Simulation summary

Task: estimate the HSE06 result for the (11-20) surface of NiAuSnSb (P3m1) (10.3 Å film) (remark: doubtful: it includes the strain energy of another functional's geometry).
Answer: surface energy σ 0.82 J/m^2

Q: What does r2SCAN give for the (010) facet of monoclinic Zn2Ca3Sr4 (C2/m) (slab thickness = 8.5 Å)?
A: The surface energy σ is 0.48 J/m^2.

Task: estimate the HSE06 result for the (110) facet of tetragonal Sc3BC3 (P4/mmm) (slab thickness = 7.0 Å) (remark: doubtful: it includes the strain energy of another functional's geometry).
Answer: surface energy σ 1.20 J/m^2

Task: estimate the PBEsol result for the (010) facet of monoclinic lutetium disilicate (Lu2Si2O7) (P21/c) (slab thickness = 5.3 Å).
Answer: surface energy σ 1.18 J/m^2